1. BaF2 (111), reaction Ba* + F* + HCl(g) → BaCl* + HF(g) at a top Ba atom (originally bonded to 7 F), surface area of 1.48 nm² per cell: r²SCAN+rVV10 (remark: not checked against measurements) ligand-uptake reaction energy -0.29 eV
2. LaCl3 (10-10), reaction La* + Cl* + Htfac(g) → La(tfac)* + HCl(g) (tfac = trifluoroacetylacetonate) at a top La atom (originally bonded to 8 Cl), surface area of 1.96 nm² per cell: ωB97M-V//r²SCAN+rVV10 (remark: not checked against measurements) ligand-uptake reaction energy -0.22 eV
3. Cl-terminated m-HfO2(-111) (9.2 Cl nm⁻²), reaction Hf(OiPr)* + Cl* + iPrOH(g) → Hf(OiPr)2* + HCl(g) at a top Hf atom (originally bonded to 4 O and 3 Cl), surface area of 1.31 nm² per cell: ωB97M-V//r²SCAN+rVV10 (remark: not checked against measurements; a state may be metastable; includes the strain of a crowded layer; may include a rearrangement of the surface) ligand-uptake reaction energy -0.10 eV
4. adsorbate-free α-Al2O3(0001), reaction AlCl3* + en(g) → AlCl3(en)* (en = ethylenediamine) at a top Al atom (originally bonded to 3 O), surface area of 1.37 nm² per cell: r²SCAN+rVV10 (remark: not checked against measurements; a state may be metastable) ligand-uptake reaction energy -0.03 eV
5. ZrF4(100) in the β phase, reaction Zr(OiPr)3* + F* + iPrOH(g) → Zr(OiPr)4* + HF(g) at a top Zr atom (originally bonded to 6 F), surface area of 1.54 nm² per cell: r²SCAN+rVV10 (remark: not checked against measurements; a state may be metastable) ligand-uptake reaction energy 0.37 eV
6. a-SiO2 with 1.4 free OH/nm², reaction Si(HCOO)2* + HCOOH(g) → Si(HCOO)3* + H* (on O) at a top Si atom (originally bonded to 4 O), surface area of 1.45 nm² per cell: ωB97M-V//r²SCAN+rVV10 (remark: not checked against measurements; a state is an ion pair, not a neutral adsorbed molecule; a state may be metastable; another Si also takes a fifth neighbour, which the equation doesn't show; one patch of a glass that a learned potential made; the site is in a strained three-membered ring; the surface is metastable, as it has a lower form) ligand-uptake reaction energy -0.52 eV
7. fluorinated monoclinic ZrO2(-111), with 18.0 F per nm², reaction Zr(OH)2* + F* + H2O(g) → Zr(OH)3* + HF(g) at a top Zr atom (originally bonded to 6 F; already out on the surface, 6.4 Å from its lattice site), in a rebuilt form of the surface, 1.33 nm² cell: rev-vdW-DF2//r²SCAN+rVV10 (remark: not checked against measurements; a state may be metastable; includes a rearrangement of the surface; the surface has many rebuilt forms, and lower ones may exist; the surface is metastable, as it has a lower form) ligand-uptake reaction energy 0.31 eV
8. amorphous ZrF4, reaction Zr(NMe2)* + F* + HNMe2(g) → Zr(NMe2)2* + HF(g) at a top Zr atom (originally bonded to 6 F), 1.39 nm² cell: ωB97M-V//r²SCAN+rVV10 (remark: not checked against measurements; a state may be metastable; one site of one small amorphous model) ligand-uptake reaction energy 1.16 eV
9. α-AlF3(01-12) at the hexacoordinated surface site, reaction Al* + F* + HBr(g) → AlBr* + HF(g) at a top Al atom (originally bonded to 6 F), surface area of 1.92 nm² per cell: ωB97M-V//r²SCAN+rVV10 (remark: not checked against measurements) ligand-uptake reaction energy 0.33 eV
10. amorphous HfOF2, reaction Hf(acac)2* + F* + Hacac(g) → Hf(acac)3* + HF(g) at a top Hf atom (originally bonded to 6 F), 1.39 nm² cell: rev-vdW-DF2//r²SCAN+rVV10 (remark: not checked against measurements; a state may be metastable; crowded by its periodic images; one site of one small amorphous model) ligand-uptake reaction energy 0.03 eV
11. amorphous HfF4, reaction Hf(NMe2)3* + F* + Ga(NMe2)3(g) → Hf(NMe2)4* + GaF(NMe2)2(g) at a top Hf atom (originally bonded to 6 F), 1.39 nm² cell: r²SCAN+rVV10 (remark: not checked against measurements; a state may be metastable; one site of one small amorphous model) ligand-uptake reaction energy 1.47 eV
12. 5-coordinated surface site of GaF3 (01-12), reaction Ga(dmae)2* + F* + Hdmae(g) → Ga(dmae)3* + HF(g) (dmae = 2-dimethylaminoethoxide) at a top Ga atom (originally bonded to 5 F), surface area of 2.01 nm² per cell: RPBE//r²SCAN+rVV10 (remark: not checked against measurements; a state may be metastable) ligand-uptake reaction energy 0.67 eV
13. hexacoordinate site on the (100) face of ScF3, reaction Sc(NMe2)2* + F* + HNMe2(g) → Sc(NMe2)3* + HF(g) at a top Sc atom (originally bonded to 6 F), surface area of 1.62 nm² per cell: r²SCAN+rVV10 (remark: not checked against measurements; a state may be metastable) ligand-uptake reaction energy 2.13 eV
14. YF3(010) with one added YF3 unit, reaction Y* + F* + Hacac(g) → Y(acac)* + HF(g) at the added Y atom (originally bonded to 6 F), 1.66 nm² cell: RPBE//r²SCAN+rVV10 (remark: not checked against measurements) ligand-uptake reaction energy 0.03 eV
15. bare CaO(100) surface, reaction Ca* + Htfac(g) → Ca(tfac)* + H* (on O) (tfac = trifluoroacetylacetonate) at a top Ca atom (originally bonded to 5 O), surface area of 1.37 nm² per cell: ωB97M-V//r²SCAN+rVV10 (remark: not checked against measurements) ligand-uptake reaction energy -2.70 eV
16. clean β-Ga2O3(010), reaction GaCl3(N2H4)* + N2H4(g) → GaCl3(N2H4)2* at a top Ga atom (originally bonded to 3 O), surface area of 1.37 nm² per cell: r²SCAN+rVV10 (remark: not checked against measurements; a state may be metastable; the surface is metastable, as it has a lower form) ligand-uptake reaction energy -1.32 eV
17. SrF2 (111), reaction Sr* + F* + HI(g) → SrI* + HF(g) at a top Sr atom (originally bonded to 7 F), surface area of 1.29 nm² per cell: rev-vdW-DF2//r²SCAN+rVV10 (remark: not checked against measurements) ligand-uptake reaction energy -0.11 eV